{"formula": "H at an interstitial site in amorphous In-Si oxide (In:Si = 14:1 at. ratio)", "case": "charge: -1, H–In bond: 1.74 Å, nearest O to H: 2.43 Å", "xc": "r2SCAN", "remark": "a learned potential made the glass; this method's wavenumbers just missed their lab check", "highest harmonic wavenumber of H [cm^-1]": 1682, "net atomic charge of H from Bader analysis [e]": -0.38}